DFT results

Compound & Space group & System & Theory & Result \\
\hline
thallium nickelate & Pnma, orthorhombic & (100) surface plane, 10.6 Å thin film & DFT (PBEsol) & calculated band gap 0.0 eV \\
Pb2Sn2SeTe3 & C2/m & (010) surface, 8.9 Å film & r2SCAN meta-GGA & mean distance to the closest neighbouring atom 2.929 Å; slab thickness between the outermost nuclei 7.038 Å; smallest interatomic separation 2.757 Å \\
NiAsS & Pca21 & (010) surface, 16.8 Å film & HSE06 hybrid DFT & calculated band gap 0.0 eV \\
HfTi2C2N & I4mm, tetragonal & (110) surface plane, 4.4 Å thin film & r2SCAN meta-GGA & specific surface energy 1.7 J/m^2 \\
YPt4Ge & - & (001)-cut slab, about 14 Å thick, orientation given in the ordered crystal's axes, with scandium in place of the outermost yttrium & HISS & workfunction 4.4 eV \\
Zr8CN2 & C2/m, monoclinic & (001) surface plane, 9.7 Å thin film & DFT (PBEsol) & specific surface energy 1.7 J/m^2 \\
Ru4NiSi5 & C2/m, monoclinic & (100) surface plane, 5.9 Å thin film & TM & workfunction 4.7 eV \\
Nb2W2S5Se3 & Pm, monoclinic & - & r2SCAN+D3(BJ) & lattice parameter a 5.727 Å; lattice constant b 3.301 Å; c-axis length 12.48 Å \\
IrRhNi2Al4 & - & (11-20)-cut slab, approximately 8 Å thick, {110} in cubic notation, with cobalt replacing the outermost aluminum & HSE06 hybrid DFT & calculated band gap 0.0 eV \\
Sc3RuPt2 & P-3m1, trigonal & (10-10) surface plane, 7.9 Å thin film & GAM & workfunction 3.4 eV \\
Pd5InGe & P4/mmm & Zn substituting for Pd (12-fold site), 1 in 20 & DFT (PBEsol) & ΔE_sub -0.2 eV \\
tin monoarsenide & P63/mmc, hexagonal & - & r2SCAN+D3(BJ) & cell volume per atom 24 Å³/atom \\
Pt2Ga2Al & P-3m1, trigonal & - & r2SCAN meta-GGA & ΔH_f -0.8 eV atom⁻¹ \\
Co5Ni2Al5 & C2, monoclinic & neutral Co antisite on the Al site (CoAl) (next to 8 Al, 2 Co and 2 Ni), pure-element reservoirs, 36-atom supercell & DFT (PBEsol) & ΔE_f -0.5 eV \\
Hf5Ru4In & P4/mmm, tetragonal & (110) surface plane, 6.7 Å thin film & r2SCAN meta-GGA & mean distance to the closest neighbouring atom 2.763 Å; slab thickness between the outermost nuclei 4.804 Å; smallest interatomic separation 2.630 Å \\
salt of tartar & P21/c, monoclinic & neutral K vacancy (VK) (12-fold site), pure-element reservoirs, 24-atom supercell & r2SCAN meta-GGA & ΔE_f 4.1 eV \\